Simulation summary

| Formula | Space group | Functional | Result |
|---|---|---|---|
| Al2SiS | I-42d | PBEsol | C13 52.48 GPa; C33 103.0 GPa; C44 42.71 GPa; isotropic Poisson ratio (VRH) 0.293; polycrystalline longitudinal sound velocity 7.168 km/s; S-wave velocity of the polycrystalline material 3.879 km/s |
| Mg2CdZnO4 | P4mm | PBEsol | C13 119.7 GPa; C33 197.8 GPa; C44 76.24 GPa; isotropic Poisson ratio (VRH) 0.307; polycrystalline longitudinal sound velocity 6.585 km/s; S-wave velocity of the polycrystalline material 3.475 km/s |
| K2SeI4 | No. 139 | PBEsol | C13 3.97 GPa; C33 15.38 GPa; C44 3.98 GPa; isotropic Poisson ratio (VRH) 0.272; polycrystalline longitudinal sound velocity 2.105 km/s; S-wave velocity of the polycrystalline material 1.178 km/s |
| ScYN2 | No. 164 | r2SCAN | C13 88.88 GPa; C33 389.7 GPa; C44 139.4 GPa; isotropic Poisson ratio (VRH) 0.201; polycrystalline longitudinal sound velocity 8.518 km/s; S-wave velocity of the polycrystalline material 5.211 km/s |
| NaLiBe2Bi2 | No. 164 | PBEsol | C13 11.91 GPa; C33 41.61 GPa; C44 5.17 GPa |
| MgIrZn2 | No. 123 | PBEsol | C13 113.7 GPa; C33 181.3 GPa; C44 80.26 GPa; orientationally averaged unscreened plasma frequency 6.856 eV; in-plane Drude plasma frequency 6.877 eV; intraband plasma frequency ωp (E ∥ c) 6.814 eV |
| Ba4N2FCl | No. 166 | PBEsol | C13 33.87 GPa; C33 77.80 GPa; C44 22.25 GPa; isotropic Poisson ratio (VRH) 0.305; polycrystalline longitudinal sound velocity 3.829 km/s; S-wave velocity of the polycrystalline material 2.029 km/s |
| Li4AgCl5 | No. 166 | HSE06 | C13 21.41 GPa; C33 67.27 GPa; C44 12.85 GPa; isotropic Poisson ratio (VRH) 0.299; polycrystalline longitudinal sound velocity 4.352 km/s; S-wave velocity of the polycrystalline material 2.329 km/s |
| K2AuF | No. 166 | PBEsol | C13 16.85 GPa; C33 43.06 GPa; C44 15.61 GPa; isotropic Poisson ratio (VRH) 0.309; polycrystalline longitudinal sound velocity 2.581 km/s; S-wave velocity of the polycrystalline material 1.356 km/s |
| LiHf2N3 | No. 164 | PBEsol | C13 40.87 GPa; C33 203.7 GPa; C44 51.55 GPa; isotropic Poisson ratio (VRH) 0.241; polycrystalline longitudinal sound velocity 5.249 km/s; S-wave velocity of the polycrystalline material 3.067 km/s |
| RbN3 | No. 123 | PBEsol | C13 11.21 GPa; C33 71.08 GPa; C44 1.33 GPa; isotropic Poisson ratio (VRH) 0.365 |
| SrMg2Cu | No. 160 | PBEsol | C13 19.19 GPa; C33 32.11 GPa; C44 15.30 GPa; orientationally averaged unscreened plasma frequency 5.207 eV; in-plane Drude plasma frequency 5.701 eV; intraband plasma frequency ωp (E ∥ c) 4.041 eV |
| NbZn2Ga | No. 123 | PBEsol | C13 87.56 GPa; C33 238.5 GPa; C44 96.58 GPa; orientationally averaged unscreened plasma frequency 5.003 eV; in-plane Drude plasma frequency 5.083 eV; intraband plasma frequency ωp (E ∥ c) 4.839 eV |
| La2BCl | R-3m | PBEsol | C13 40.59 GPa; C33 63.42 GPa; C44 41.10 GPa; orientationally averaged unscreened plasma frequency 1.806 eV; in-plane Drude plasma frequency 1.949 eV; intraband plasma frequency ωp (E ∥ c) 1.480 eV |
| WMo2Ni | No. 139 | PBEsol | C13 260.2 GPa; C33 306.2 GPa; C44 109.1 GPa; isotropic Poisson ratio (VRH) 0.400; polycrystalline longitudinal sound velocity 5.214 km/s; S-wave velocity of the polycrystalline material 2.133 km/s |
| CaTi2Cu3 | No. 123 | PBEsol | C13 76.12 GPa; C33 151.9 GPa; C44 41.70 GPa; maximum atom-resolved spin moment 0.429 μB; isotropic Poisson ratio (VRH) 0.343; polycrystalline longitudinal sound velocity 4.957 km/s |